DFT results

Task: estimate the GGA-PBEsol result for VAg₃S₃Te [R3m, No. 160] (remark: doubtful).
Answer: static dielectric constant 8